HISS gives F on O's site in amorphous InGaZnO4 (at an O site originally bonded to Ga at 1.91 Å, In at 2.14 Å, In at 2.26 Å, In at 2.33 Å) (remark: a learned potential made the glass; not checked against measurements; one site in one model) a (-/+) charge transition level below the CBM of -0.92 eV.